First-principles data

gaseous Ir(Me-amd)(C2H4), name: (N,N'-dimethylacetamidinato)(ethylene)iridium by ωB97X-D3(BJ) → zero-point energy 5.065 eV
gaseous Si(SiMe3)F3⁻, doublet, anion of: trifluoro(trimethylsilyl)silane by ωB97X-D3(BJ) (remark: the ion is at best metastable) → zero-point energy 3.229 eV
gaseous GaBr3(CO), name: tribromo(carbonyl)gallium by ωB97X-D3(BJ) → zero-point energy 0.268 eV, lowest harmonic wavenumber 45 cm-1, highest harmonic wavenumber 2309 cm-1
gaseous SiMe3(nPr)⁺, doublet, cation of: trimethyl(propyl)silane by ωB97X-D3(BJ) → zero-point energy 5.538 eV
gaseous Si(vinyl)Cl3⁺, doublet, cation of: trichloro(vinyl)silane by ωB97X-D3(BJ) → zero-point energy 1.267 eV
gaseous FeOCl⁺, quintet, cation of: chlorooxoiron by ωB97X-D3(BJ) → zero-point energy 0.107 eV
gaseous Ni(EtCp)H⁻, doublet, anion of: (ethylcyclopentadienyl)hydridonickel by ωB97X-D3(BJ) → zero-point energy 3.907 eV
gaseous WF5(NCO), name: pentafluoro(isocyanato)tungsten by ωB97X-D3(BJ) → zero-point energy 0.707 eV
gaseous Zr(OMe)2⁺, doublet, cation of: dimethoxozirconium by ωB97X-D3(BJ) → zero-point energy 2.289 eV
gaseous GeClI2⁻, singlet, anion of: chlorodiiodogermyl radical by ωB97X-D3(BJ) → zero-point energy 0.063 eV
gaseous Al(OAc)2⁻, singlet, rearranged, anion of: bis(acetato)aluminium by ωB97X-D3(BJ) → zero-point energy 2.796 eV
gaseous BH(CO), name: carbonylhydridoboron by ωB97X-D3(BJ) → zero-point energy 0.485 eV, lowest harmonic wavenumber 398 cm-1, highest harmonic wavenumber 2879 cm-1
gaseous GaMe3(OH2), name: aquatrimethylgallium by ωB97X-D3(BJ) → zero-point energy 3.578 eV
gaseous MoF3Cl, name: chlorotrifluoromolybdenum by ωB97X-D3(BJ) → zero-point energy 0.199 eV, lowest harmonic wavenumber 107 cm-1, highest harmonic wavenumber 704 cm-1
gaseous ZrEtCl⁻, doublet, anion of: chloro(ethyl)zirconium by ωB97X-D3(BJ) → zero-point energy 1.705 eV
gaseous GeH2(OMe)⁺, singlet, cation of: dihydrido(methoxo)germanium by ωB97X-D3(BJ) → zero-point energy 1.577 eV, lowest harmonic wavenumber 123 cm-1, highest harmonic wavenumber 3206 cm-1
gaseous BF3(NHMe2), name: (dimethylamine)trifluoroboron by ωB97X-D3(BJ) → zero-point energy 2.996 eV
gaseous CHF3⁺, doublet, cation of: trifluoromethane by ωB97X-D3(BJ) → zero-point energy 0.493 eV, lowest harmonic wavenumber 518 cm-1, highest harmonic wavenumber 1466 cm-1
gaseous SiH(OH)⁻, doublet, anion of: hydrido(hydroxo)silicon by ωB97X-D3(BJ) → zero-point energy 0.530 eV
gaseous Ti(OH)⁺, triplet, cation of: hydroxotitanium by ωB97X-D3(BJ) → zero-point energy 0.308 eV
gaseous InMe2(iPr)⁻, doublet, anion of: isopropyldimethylindium by ωB97X-D3(BJ) → zero-point energy 4.382 eV
gaseous LaCl2⁻, singlet, anion of: lanthanum dichloride by ωB97X-D3(BJ) → zero-point energy 0.039 eV
gaseous Al(O2CH)3⁺, doublet, rearranged, cation of: tris(formato)aluminium by ωB97X-D3(BJ) → zero-point energy 1.993 eV
gaseous WSCl3⁻, triplet, anion of: trichlorosulfidotungsten by ωB97X-D3(BJ) → zero-point energy 0.125 eV, lowest harmonic wavenumber 17 cm-1, highest harmonic wavenumber 534 cm-1